Simulation summary

## wurtzite GaN (P63mc), Zn on Ga's site, charge 0, spin 1/2, about Cs symmetry
HSE06 results
N↑ − N↓ summed over all Ga atoms: -0.03 electrons
N↑ − N↓ summed over all N atoms: 1.00 electrons
N↑ − N↓ summed over all Zn atoms: 0.04 electrons

## beta-Ga2O3, gallium vacancy (V_Ga), charge +1, spin 1, on the Ga site with 4 O at a mean 1.84 Å, about C1 symmetry
HSE06 results
remark: a lower, rearranged state exists; the state is in doubt
N↑ − N↓ summed over all Ga atoms: -0.02 electrons
N↑ − N↓ summed over all O atoms: 2.02 electrons

## InGaZnO4 (P2/m), Si on Ga's site next to Zn on Ga's site, Ga and Zn ordered in rows, charge +1, spin 1/2, about C1 symmetry
r²SCAN on HSE06 geometries results
N↑ − N↓ summed over all Ga atoms: -0.01 electrons
N↑ − N↓ summed over all In atoms: -0.01 electrons
N↑ − N↓ summed over all O atoms: 0.95 electrons
N↑ − N↓ summed over all Si atoms: 0.00 electrons
N↑ − N↓ summed over all Zn atoms: 0.06 electrons